Simulation summary

SbTeCl, neutral Sb vacancy in a sheet, 36-atom cell by DFT (LDA) (remark: doubtful) => EA 5.4 eV
C (R-3m), Ge substituting for C (site 2 of 2), 1 in 52 by r²SCAN+rVV10 => computed HOMO-LUMO gap 0.000 eV
AgF (P63/mmc, No. 194) by r²SCAN+SOC => E_f -1.2 eV atom⁻¹; vs measured: AgF (NaCl type, Fm-3m): formation enthalpy = -48.5 kcal/mol (298 K)
ZrAuCu (P-6m2, No. 187), Cu-site Zn, 1 in 12 by PET-OMat-S (machine-learned potential) => energy of substitution -0.3 eV
Sc2Cu2Sn (101) surface (P4/mbm, No. 127), 6.2 Å film by DFT (r2SCAN) => density of states N(E) averaged over approximately EF ± 0.2 eV 0.653 states/eV per atom
Zn2Ge3O8 (100) surface (C2/m, No. 12), 4.8 Å film by rigid-ion Morse (force field) => surface energy 0.9 J/m²
Ti2Co2Cu2GaIn (P-4m2, No. 115) by DFT (PBEsol) => density of states N(E) averaged over approximately EF ± 0.4 eV 0.796 states/eV per atom
InGa3PAs3 (P1, No. 1), As-site Sb (next to 2 Ga and 2 In), 1 in 12 by DFT (PBEsol) => computed HOMO-LUMO gap 0.021 eV
Mg2Pb3S3Se2 (11-20) surface (R-3m, No. 166), 6.0 Å film by EV93 => ionization potential 4.1 eV
Y2Cu7Al (P-4m2, No. 115), Cu-site Ag (site 2 of 5), 1 in 28 by GAM => density of states N(E) averaged over approximately EF ± 0.4 eV 0.547 states/eV per atom
Zn3Se2Te (P3m1, No. 156), neutral Te-on-Se antisite (site 1 of 2), 24-atom cell, from the pure elements by DFT (PBEsol) => defect formation enthalpy ΔHf 0.6 eV
AgCu8In3 (P3m1, No. 156), neutral Cu vacancy (site 4 of 4), 36-atom cell, from the pure elements by r²SCAN+D4 (remark: doubtful: it includes the strain energy of another functional's geometry) => defect formation enthalpy ΔHf 0.9 eV